DFT results

an As dangling bond (backed by two Ga and one As) near the interface of Al2O3 on As-terminated GaAs(001), 1.6 Å into the GaAs from interface 2, the lower As-terminated (001) face of GaAs against Al2O3, total charge 0, reaction: As-H + H2O → As-OH + H2 by r2SCAN meta-GGA (remark: one path at one site in one model; a route with other bond changes is lower; an end point may not be fully relaxed; more than one step, with one saddle converged; a lower spin state wasn't relaxed; not checked against measurements) -> saddle-point energy measured from the neutral passivated site and a gas-phase H2O molecule at infinite separation 1.83 eV
trivalent Si center back-bonded to two Si atoms and one O atom near the Si(001)/HfO2 interface, 0.4 Å into the Si from interface 1, the upper (001) face of Si against HfO2, total charge 0, reaction: Si-F + H2O → Si-OH + HF by RPBE (remark: one path at one site in one model; an end point may not be fully relaxed; more than one step, with one saddle converged; not checked against measurements) -> saddle-point energy measured from the neutral passivated site and a gas-phase H2O molecule at infinite separation 1.46 eV